* polar Pca2_1 Hf0.5Zr0.5O2(001) slab between the (110) faces of two molybdenum electrodes shorted together, 8 cation planes thick, ordered alloy, bcc Mo strained to fit the film, abrupt single-domain model, polarization counted from cubic fluorite, with Nb in place of all the outermost cations and 1/2 O added for each outermost cation at its top interface, polarized toward the top interface, planes counted from the interface that the polarization points away from: r²SCAN+rVV10 (remark: not checked against measurements) cation–anion polar displacement along the film normal in cation plane 2 0.28 angstrom, cation–anion polar displacement along the film normal in cation plane 3 0.29 angstrom, cation–anion polar displacement along the film normal in cation plane 4 0.29 angstrom, cation–anion polar displacement along the film normal in cation plane 5 0.30 angstrom, cation–anion polar displacement along the film normal in cation plane 6 0.30 angstrom, cation–anion polar displacement along the film normal in cation plane 7 0.31 angstrom